DFT results

1. gaseous Ni(NMe2)2⁺, doublet, cation of: bis(dimethylamido)nickel: ωB97X-D3(BJ) (remark: a ground state's spin is unsure) net Hirshfeld charge on the Ni atom 0.36 e, Hirshfeld charge of the most electron-rich dimethylamido ligand 0.28 e, maximum Hirshfeld charge among the dimethylamido ligands 0.36 e, Hirshfeld spin density on Ni 1.07, minimum Hirshfeld spin population on a single dimethylamido ligand -0.83, maximum spin population on an individual dimethylamide ligand from Hirshfeld analysis 0.76
2. amorphous InGaZnO_x (In/Ga/Zn molar ratio 5/1/3), O atom (neighbours Ga at 1.82 Å (which has 3 O), Zn at 2.01 Å (5 O), Zn at 2.02 Å (5 O), In at 2.40 Å (6 O); 2.68 Å from the defect) at an O vacancy (charge +1; the missing O was bonded to 2 In, 1 Ga and 1 Zn; nearest metals Ga at 1.8 Å, Zn at 2.0 Å, In at 2.5 Å, In at 3.0 Å and Ga at 3.5 Å): HSE06 on r²SCAN geometries (remark: not checked against measurements; a learned potential made the glass; this form is never the stable one in HSE06) ¹⁷O Fermi contact term -20.4 MHz, ¹⁷O hyperfine tensor eigenvalue closest to zero -9.3 MHz, intermediate-magnitude ¹⁷O A-tensor principal component -9.5 MHz, largest-magnitude principal value of the ¹⁷O hyperfine tensor -42.3 MHz
3. the reaction CHNH* → CH* + NH* on Al/Ni-terminated NiAl(110): rev-vdW-DF2 C-N bond length in the transition state (breaking bond) 1.84 Å, ν_imag of the transition state (magnitude, slab frozen) 461 cm⁻¹, net atomic Bader charges summed over the adsorbate in the transition state -1.80 e, ZPE correction to the forward barrier -0.07 eV
4. cubic metallic rhodium (space group Fm-3m), freestanding [100]-oriented nanowire, 0.98 nm in diameter,, 21 atoms per repeat: r²SCAN (remark: this method missed its lab check on elements' work functions; magnetic here, unlike the bulk, perhaps spuriously) workfunction ϕ 4.58 eV
5. clean C54-TiSi2(001) surface, reaction MoCl5 → MoCl4* + Cl* at a full inhibitor layer of aniline (bound by aniline → C6H6N* + H*; 4.5 per nm²), 1.57 nm² cell: rev-vdW-DF2//r²SCAN+rVV10 (remark: not checked against measurements; from a constrained structure, not a true saddle; its electronic state is in doubt; other bonds change too; the inhibitors move aside, over an unknown barrier; the slab has a lower form; the top may be a constrained point on the way into the layer) saddle-point energy relative to the isolated reactants 1.70 eV, transition-state destabilization by the inhibitor (positive if raised), inhibited minus uninhibited surface at their respective best sites 8.50 eV
6. hydroxylated m-ZrO2(-111) with 4.5 bridging OH/nm², H2O adsorbed on a full inhibitor layer of bis(dimethylamino)dimethylsilane (bound by SiMe2(NMe2)2 + H* → SiC4H12N* + C2H7N; 2.3 per nm²), 1.33 nm² cell: r²SCAN+rVV10 (remark: this method missed its lab check on layers' densities and losses) non-dissociative adsorption energy (negative if bound) -1.05 eV
7. gas-phase reaction TiF4(NH2Me) → TiF4 + MeNH2: a collision-limit estimate on PBE0-D3(BJ) (remark: not checked against measurements) log10 of the upper-bound first-order rate constant (s⁻¹) in the high-pressure limit at 200 °C 8.4, log10 of the upper-bound first-order rate constant (s⁻¹) in the high-pressure limit at 300 °C 10.0, log10 of the upper-bound first-order rate constant (s⁻¹) in the high-pressure limit at 400 °C 11.1
8. non-crystalline SiO2 with 4.1 surface OH per nm², reaction O-H* + SiMe3Cl → O-SiMe2Cl* + CH4 (first ligand exchange), 1.45 nm² cell: r²SCAN+rVV10 (remark: one patch of a glass that a learned potential made) Bader partial charge of the reacting oxygen atom at the transition state -1.57 e, Bader partial charge of the reacting hydrogen atom at the transition state 0.56 e, Bader partial charge of the reacting silicon atom at the transition state 2.96 e, Bader partial charge of the reacting carbon atom at the transition state -0.66 e